{"compound": "MoS2 monolayer after replacement of 2.9 S/nm² with 2 O per S", "system": "1.40 nm^2 surface supercell", "method": "r2SCAN+rVV10", "remark": "a rebuilt layer, which a real surface needn't reach; from a provisional projection; this coverage is unstable against its neighbours, or a lower structure was missed", "mean O-Mo ICOHP (added O bonded to 3 Mo, with at least one of those over 0.6 Å above it) [eV]": -3.85, "mean O-Mo bond order ICOBI (added O bonded to 3 Mo, with at least one of those over 0.6 Å above it)": 0.54}